| Crystal | Space group | Case | Theory | Remark | Direct multiphonon capture cross-section at 300 K (electron capture at charge +2) [cm²] |
|---|---|---|---|---|---|
| monoclinic HfO2 | P21/c | interstitial Co, net spin 1 μB at charge +2 and 2 μB at charge +1 | DD-r2SCAN + one-dimensional multiphonon theory with HSE06 coupling | a lower electronic state was found; other routes probably dominate; such values missed their lab check badly, and real capture can be far faster | 5.2e-24 |